DFT results

DFT-PBEsol run on La3RhAl3Sn2 (space group P-62m, hexagonal) finished: lowest optical phonon frequency at Γ (imaginary shown as negative) = 81.63 cm^-1, ab-plane electron-phonon resistivity at 300 K = 52.89 μΩ-cm, c-axis electron-phonon resistivity at 300 K = 42.12 μΩ-cm, electron-phonon coupling parameter = 0.257, electronic mean free path at T = 300 K = 6.967 nm
r2SCAN0 run on Rb3ScAl2Sb3H3 (space group R3, rhombohedral) finished: formation energy referenced to the P3m1 phases of RbScSbH and RbAlSbH = 18.45 meV atom⁻¹
DFT-r2SCAN run on ZnIr2Sn2 (space group P-3m1, trigonal), on the lattice of MgIr2Sn2 finished: average nearest-neighbor distance = 2.706 Å, mean Zn-site bond distance (CN = 6) = 2.736 Å
DFT-r2SCAN run on Rh2ZnIn (space group P4/mmm, tetragonal), -1% biaxial strain in the (110) plane finished: V/N = 15 Å³/atom
DFT-PBEsol run on strontium nitride fluoride (space group R-3m, rhombohedral) finished: lowest optical phonon frequency at Γ (imaginary shown as negative) = 106.9 cm^-1, average high-frequency dielectric constant = 4.765, κ_l,avg (300 K) = 2.233 W/(m·K), κ_lat ⊥ c at 300 K = 2.815 W/(m·K), lattice thermal conductivity parallel to c (300 K) = 1.068 W/(m·K), orientation-averaged phonon thermal conductivity at 300 K for isotopically pure material = 2.235 W/(m·K)
PET-OMAD-S (machine-learned potential) run on Ca2IrSi (space group Amm2, orthorhombic) finished: bulk elastic modulus = 58 GPa
DFT-HSE06 run on RbBe4As3 (space group P4/mmm) finished: theoretical E_gap = 1.1 eV
HISS+SOC run on Rh2ZnB2 (space group I4/mmm, tetragonal) finished: DOS within ~0.2 eV of E_F = 0.153 states/eV per atom
LAK run on Ba4P2IBr (space group P2/m) finished: theoretical E_gap = 1.6 eV
DFT-HSE06 run on MgCd3Te4 (space group I-42m) finished: formation energy from the elements = -0.7 eV atom⁻¹
AM05 run on VFeCoSn (space group F-43m) finished: C12 = 177.6 GPa, C44 = 82.11 GPa, largest atomic spin magnetic moment = 1.025 μB, Hill-averaged Poisson ratio = 0.361, polycrystalline P-wave velocity = 5.637 km s⁻¹, speed of sound (shear waves, polycrystal) = 2.629 km s⁻¹
DSH run on BaSrAlNbO6 (space group F-43m, cubic) finished: theoretical E_gap = 5.5 eV
DFT-PBEsol run on ordered Mg0.4Cd0.4Hg0.2Te (space group Imm2, orthorhombic), -0.8% biaxial strain in the (100) plane (remark: without LO-TO splitting) finished: maximum zone-center phonon frequency (no LO-TO splitting) = 254 cm^-1
DFT-HSE06 run on WRu2Co (space group P4/mmm, tetragonal) (remark: doubtful: it includes the strain energy of another functional's geometry) finished: formation energy from the elements = 0.1 eV atom⁻¹
DFT-PBEsol run on Zr5Al (space group Cmmm), on the lattice of Zr5In (remark: without LO-TO splitting) finished: maximum zone-center phonon frequency (no LO-TO splitting) = 238 cm^-1
DFT-HSE06 run on CsTl2BiF6 (space group R3, rhombohedral) finished: theoretical E_gap = 5.3 eV
PET-MAD-S 1.6+D3(BJ) (machine-learned potential) run on ordered HfS0.5Se1.5 (space group C2/m, monoclinic) finished: formation energy from the elements = -1.6 eV atom⁻¹
MACE-MPA-0 (machine-learned potential) run on Ni5AuSn2 (space group Amm2) finished: G_H = 47.00 GPa, isotropic Young's modulus in the Voigt–Reuss–Hill (VRH) scheme = 127.5 GPa, Hill-averaged Poisson ratio = 0.356, polycrystalline P-wave velocity = 4.408 km s⁻¹, speed of sound (shear waves, polycrystal) = 2.083 km s⁻¹, Debye temperature derived from elastic moduli = 289.9 K
M11-L run on ordered Mg0.5Cd0.5S0.25Se0.75 (space group P3m1, trigonal), +2% biaxial strain in the (11-20) plane finished: theoretical direct band gap = 1.796 eV
MACE-MPA-0 (machine-learned potential) run on ordered In0.75Al0.25P0.75Sb0.25 (space group R3m, rhombohedral) finished: G_H = 23.90 GPa, isotropic Young's modulus in the Voigt–Reuss–Hill (VRH) scheme = 63.41 GPa, C11 = 97.33 GPa, C12 = 42.93 GPa, C13 = 40.33 GPa, C33 = 106.6 GPa
DFT-PBEsol run on CdZn5S4Te2 (space group P3m1) finished: bulk elastic modulus = 62 GPa
SevenNet-l3i5 (machine-learned potential) run on TiNb2Mn3 (space group P4/mmm, tetragonal), -0.5% uniaxial strain along [100] (remark: without LO-TO splitting) finished: maximum zone-center phonon frequency (no LO-TO splitting) = 295 cm^-1
DFT-PBEsol run on Cu2MgSiO4 (space group C2/m, monoclinic) (remark: doubtful: two programs disagree under PBEsol) finished: orientationally averaged effective hole mass (harmonic average) = 3.279 mₑ
DFT-PBEsol run on LaZn2Al2 (space group P4/mmm, tetragonal) finished: ab-plane ρ × λ = 17.11 10⁻¹⁶ Ω m², ρλ product along [001] = 24.31 10⁻¹⁶ Ω m², Hill-averaged Poisson ratio = 0.193, polycrystalline P-wave velocity = 5.479 km s⁻¹, speed of sound (shear waves, polycrystal) = 3.378 km s⁻¹, Debye temperature derived from elastic moduli = 413.4 K
HSE03 run on Mo2Zn (space group P-3m1, trigonal) finished: theoretical E_gap = 0.0 eV
DFT-PBEsol run on NaBaSF (space group P4/nmm, tetragonal), +2.4% uniaxial strain along [001] finished: lowest optical phonon frequency at Γ (imaginary shown as negative) = 68.27 cm^-1, average high-frequency dielectric constant = 3.801, mean long-wavelength refractive index = 1.950, signed birefringence (n_ε − n_ω) = -0.078
DFT-PBEsol run on InMg5 (space group P4/mmm, tetragonal) finished: V/N = 23 Å³/atom
DFT-HSE06 run on K2CaPbO4 (space group P2/m, monoclinic) finished: formation energy from the elements = -1.7 eV atom⁻¹
OFR2 run on CsCl-type cobalt monosilicide, +6.75% shear strain between [001] and [110] finished: DOS within ~0.2 eV of E_F = 0.796 states/eV per atom, Fermi velocity averaged over the Fermi surface = 2.320 10⁵ m/s, spin polarization near the Fermi level = -67.84 %, largest atomic spin magnetic moment = 0.688 μB, strain energy E_s = 13.96 meV atom⁻¹, shear stress = 6.413 GPa
r2SCAN-L run on Sc3Ir2Cu (space group Cmmm, orthorhombic) finished: DOS within ~0.2 eV of E_F = 0.526 states/eV per atom
PET-OMat-S (machine-learned potential) run on In2AlBN4 (space group I-4, tetragonal), -1% uniaxial strain along [110] finished: strain energy E_s = 0.869 meV atom⁻¹, uniaxial stress σ (positive in tension) = -2.533 GPa
DFT-PBEsol run on RuNi2Ge4 (space group R-3m, rhombohedral) finished: formation energy from the elements = -0.2 eV atom⁻¹